Calculated properties

At the DFT (PBEsol) level, CdO3Sn [R32] ((11-20)-plane biaxial strain: +0.8%) shows a strain normal to the (11-20) plane of -0.834 %.
At the DFT (PBE) level, Al2BiP [R3m] ((11-20)-plane biaxial strain: +1.5%) shows a strain normal to the (11-20) plane of -0.909 %.
At the DFT (PBE) level, wurtzite GaN [P63mc] (-3% biaxial strain in the (11-20) plane) shows a strain normal to the (11-20) plane of 2.114 %.
According to DFT (PBE), TiNbVN3 [P3m1] (-1.6% biaxial strain in the (11-20) plane) has a strain normal to the (11-20) plane of 0.929 %.
At the DFT (PBEsol) level, Cd3Mg4S4Se3 [R3m] (+2.4% biaxial strain in the (11-20) plane) shows a strain normal to the (11-20) plane of -2.209 %.
According to DFT (PBEsol), Cd2MgS2Se [P3m1] ((11-20)-plane biaxial strain: -2.4%) has a strain normal to the (11-20) plane of 2.530 %.
At the DFT (PBE) level, N5Nb3Ti2 [R-3m] ((11-20)-plane biaxial strain: -1%) shows a strain normal to the (11-20) plane of 0.806 %.
At the DFT (PBE) level, AsIn2P [R3m] ((11-20)-plane biaxial strain: +2.4%) shows a strain normal to the (11-20) plane of -1.434 %.
According to r2SCAN meta-GGA, In2N4ScY [P3m1] ((11-20)-plane biaxial strain: +1.5%) has a strain normal to the (11-20) plane of -1.506 %.
According to DFT (PBE), calcite-type NNaO3 ((11-20)-plane biaxial strain: -0.75%) has a strain normal to the (11-20) plane of 0.484 %.
According to DFT (PBE), AlGaN2 [P3m1] ((11-20)-plane biaxial strain: -0.8%) has a strain normal to the (11-20) plane of 0.502 %.
At the DFT (PBEsol) level, C3Hf4N [R-3m] ((11-20)-plane biaxial strain: +2.4%) shows a strain normal to the (11-20) plane of -1.112 %.
At the DFT (PBEsol) level, CdPbSSe [R3m] ((11-20)-plane biaxial strain: +1%) shows a strain normal to the (11-20) plane of -0.997 %.
According to DFT (PBE), Al2AsSb [R3m] ((11-20)-plane biaxial strain: +2%) has a strain normal to the (11-20) plane of -1.070 %.
According to DFT-LDA, Cd6S3SeTe2 [P3m1] ((11-20)-plane biaxial strain: +1%) has a strain normal to the (11-20) plane of -1.093 %.
According to DFT (PBE), hexagonal AlO3Y [P63/mmc] ((11-20)-plane biaxial strain: +1.5%) has a strain normal to the (11-20) plane of -1.444 %.